Computed values

Q: What does PBE give for the (100) facet of NbWSi4 (space group C2/m) (16.1 Å thick layer)?
A: The mean distance to the nearest neighbour is 2.602 Å, the distance between the film's outermost nuclei is 14.47 Å and the shortest distance between two atoms is 2.540 Å.

Q: What does PBE give for the (11-20) facet of Nb3VC2N2 (space group P-6m2) (7.3 Å thick layer)?
A: The mean distance to the nearest neighbour is 2.038 Å, the distance between the film's outermost nuclei is 5.812 Å and the shortest distance between two atoms is 1.986 Å.

Task: estimate the PBEsol result for the (11-20) facet of ordered Ta0.5Nb0.5C (space group P-6m2) (9.1 Å thick layer).
Answer: mean distance to the nearest neighbour 2.153 Å, distance between the film's outermost nuclei 7.456 Å and shortest distance between two atoms 2.023 Å

Q: What does PBE give for the (110) facet of Heusler LuCu2In (9.3 Å thick layer)?
A: The mean distance to the nearest neighbour is 2.799 Å, the distance between the film's outermost nuclei is 7.222 Å and the shortest distance between two atoms is 2.780 Å.

Task: estimate the PBE result for the (0001) facet of hcp copper (6.3 Å thick layer) (remark: doubtful).
Answer: mean distance to the nearest neighbour 2.557 Å

Task: estimate the PBE result for the (11-20) facet of BeSnAs2 (space group R3m) (4.0 Å thick layer).
Answer: mean distance to the nearest neighbour 2.319 Å, distance between the film's outermost nuclei 2.505 Å and shortest distance between two atoms 2.206 Å

Task: estimate the PBEsol result for the (100) surface of GaAl2 (space group C2/m) (14.0 Å film).
Answer: mean distance to the nearest neighbour 2.830 Å, distance between the film's outermost nuclei 11.87 Å and shortest distance between two atoms 2.827 Å

Q: What does PBE give for the (101) surface of AuTl2 (space group I4/mcm) (4.5 Å film)?
A: The mean distance to the nearest neighbour is 2.846 Å, the distance between the film's outermost nuclei is 4.040 Å and the shortest distance between two atoms is 2.748 Å.